First-principles data

crystal	system	functional	remark	highest harmonic wavenumber of the defect's atoms, with the host held [cm-1]	Bader charge of that O [e]
O interstitial in amorphous Ga-Zn-O (Ga:Zn = 1:1)	charge -2, as an oxide ion, with O bonded to Ga at 1.91 Å, Zn at 1.99 Å, Zn at 2.00 Å, Zn at 2.12 Å	r2SCAN meta-GGA	a learned potential made the glass	532	-1.29